Within rev-vdW-DF2//r2SCAN+rVV10, the reaction Cl* + H* → HCl(g) (recombinative desorption) at an atom of a step's edge and the lower terrace's nearest (C-Cl and Si-H) on otherwise H-covered 4H-SiC(0001) with bilayer steps (2.62 nm² cell) (remark: r2SCAN+rVV10 missed its lab check on barriers) is found to have an activation energy barrier (Ea) of 2.30 eV, a backward barrier from an intermediate of 0.06 eV and an overall barrier height, largest energy difference between any state and a later, higher one, counting desorption of 2.53 eV.

Within HSE06-D3(BJ)//r2SCAN+rVV10, the etch step (*O)3SiH + HF(g) + H2O(g) → (*O)2SiHF + *OH + H2O(g) (HF breaking the Si-O back bond, with H2O as the proton's relay) on α-cristobalite SiO₂(101) slab terminated by 4.9 single Si–OH groups per nm² of surface (A_cell = 1.63 nm²) (remark: r2SCAN+rVV10 missed its lab check on barriers) is found to have an activation energy Ea with respect to the adsorbed reactant state of 1.25 eV, a relative TS energy (separated reactants = 0) of -0.04 eV and a ΔE‡_rev (adsorbed products → TS) of 0.37 eV.